Computed values

r2SCAN run on copper aluminum oxide in No. 156 finished: lattice constant a = 3.032 Å, lattice constant c = 5.519 Å, density = 4.630 g/cm³, mean distance to the nearest neighbour = 1.818 Å, shortest distance from Cu to another atom = 2.051 Å; vs observed: CuAlO2 (delafossite, R-3m): density 5.06 g/cm³